Calculated properties

amorphous Ta2O5 with 4.7 OH per nm², reaction O-[C5H13O2Si]* + MoO2Cl2 → O-MoOCl2(O[C5H13O2Si])* at a full inhibitor layer of trimethoxy(propyl)silane (bound by Si(nPr)(OMe)3 + H* → SiC5H13O2* + CH4O; 1.6 per nm²), 1.27 nm² cell, gas at 10 Pa by transition-state theory on rev-vdW-DF2//r2SCAN+rVV10 (remark: not checked against measurements; one patch of a glass that a learned potential made; the product can fall back, so it assumes a further step that takes 1 s; the slab has a lower form; with estimated vibrations) => common logarithm of the net per-site reaction rate in s⁻¹ at 250 °C, competition from other reactions ignored -8.7, common logarithm of the net per-site reaction rate in s⁻¹ at 400 °C, competition from other reactions ignored -9.9, common logarithm of the net per-site reaction rate in s⁻¹ at 550 °C, competition from other reactions ignored -10.6